Simulation summary

reaction Mo(CH2CHCH2)Cp(CO)2* + O* → Mo(cyclo[CCHCHCHCH])(CH2CHCH2)(CO)2* + OH* on Mo(111) by r2SCAN+rVV10//rev-vdW-DF2 (remark: this method puts whole depositions too far uphill) → reaction energy E_rxn, non-interacting separate adsorbates -0.48 eV
surface reaction SiF4_ads → SiF3_ads + F_ads on NiSi(111), Ni/Si termination by RPBE//rev-vdW-DF2 (remark: not checked against measurements) → reaction energy E_rxn, non-interacting separate adsorbates -0.91 eV